First-principles data

formula & method & remark & energy barrier for the surface reaction from the adsorbed initial state [eV] & energy of the activated complex relative to the reactant in the gas phase [eV] \\
\hline
CH3CH2OH(a) → CH3CH2O(a) + H(a) on the Pt(111) facet & rev-vdW-DF2 & this method missed its lab check & 0.84 & 0.16 \\